Simulation summary

r2SCAN+rVV10//rev-vdW-DF2 run on reaction N2H4* → 2 NH2* on Rh(111) precovered with 2.5 Me-amd per nm², 1.57 nm² cell, Me-amd: N,N'-dimethylacetamidinate (remark: the same calculation in rev-vdW-DF2 missed its lab check on clean surfaces' barriers; the slab's lower magnetic state isn't used) finished: activation barrier from the adsorbed reactant = 0.59 eV, reverse activation barrier from the separately adsorbed products = 2.03 eV
r2SCAN+rVV10//rev-vdW-DF2 run on the reaction SiH3CH3* → CH3* + SiH3* on Si-terminated C54-TiSi2(111) precovered with 8.8 Si per nm², 1.36 nm² cell (remark: the same calculation in rev-vdW-DF2 missed its lab check on clean surfaces' barriers) finished: activation barrier from the adsorbed reactant = 1.62 eV, reverse activation barrier from the separately adsorbed products = 2.40 eV, energy of the transition state relative to the gas-phase reactant = 1.34 eV
HSE06 run on GaP, vanadium dopant on a gallium site, lowest-energy configuration for each charge state (remark: not checked against measurements) finished: isotropic principal value of the elastic dipole (positive if it expands the crystal) (charge 0) = 1.2 eV
r²SCAN run on ZnO, Ga_Zn–Na_Zn, lowest-energy configuration for each charge state (remark: not checked against measurements) finished: relaxation volume (charge 0) = 4.4 Å³, slope of the formation energy with tensile biaxial strain in the (001) plane (charge 0) = -61 meV/%, slope of the formation energy with tensile strain under uniaxial stress along [100] (charge 0, minimum over orientations) = -23 meV/%, slope of the formation energy with tensile strain under uniaxial stress along [100] (charge 0, maximum over orientations) = -12 meV/%
r2SCAN with semicore states run on amorphous In-Zn mixed oxide with a molar In-to-Zn ratio of 1:1, O atom (bonded to 2 In and 2 Zn at 1.94 to 2.21 Å), defect-free, melt-quenched sample 6 (remark: such values missed their lab check; a learned potential made the glass) finished: quadrupole coupling C_Q of ¹⁷O = -1.51 MHz
r2SCAN+rVV10//rev-vdW-DF2 run on Ir(hfac)(CO)2* → Ir(CF3C(O)CC(CF3)O)(CO)2* + H* on Ir(111) + 5.0 O/nm², 1.61 nm² cell, hfac: hexafluoroacetylacetonate (remark: the same calculation in rev-vdW-DF2 missed its lab check on clean surfaces' barriers; the barrier may be far too high, as the path may not begin at the reactant's lowest pose) finished: activation barrier from the adsorbed reactant = 1.09 eV, energy of the transition state relative to the gas-phase reactant = -1.98 eV, energy of the transition state less that on the clean surface, both relative to the gas = 0.59 eV
detailed balance with unit sticking on optB88-vdW//rev-vdW-DF2 run on atomic I adsorbate/CoSi2(110) (mixed Co/Si termination) (remark: the same calculation in rev-vdW-DF2 missed its lab check on binding energies) finished: log10 of the desorption rate constant in s⁻¹ (200 °C) = -13.2, log10 of the desorption rate constant in s⁻¹ (300 °C) = -8.5, log10 of the desorption rate constant in s⁻¹ (400 °C) = -5.2
r²SCAN run on HfO2 [Pca21], Si on Hf's site next to Ti on Hf's site, charge 0, C1 symmetry, atom: the defect's Si, with 5 O as neighbours finished: single-atom (Einstein) wavenumber (stiffest axis, with all other atoms held) = 546 cm-1, single-atom (Einstein) wavenumber (middle axis, with all other atoms held) = 494 cm-1, single-atom (Einstein) wavenumber (softest axis, with all other atoms held) = 386 cm-1